Calculations on Si-site Sc in Si2CN4 (silicon carbodiimide nitride) (space group Aea2) with DFT (r2SCAN) yield a nearest-neighbor Sc-N distance (charge state 0) of 2.01 Å, an off-center distance of the Sc dopant, charge state 0 of 0.30 Å, a nearest-neighbor Sc-N distance (charge state -1) of 2.03 Å and an off-center distance of the Sc dopant, charge state -1 of 0.35 Å.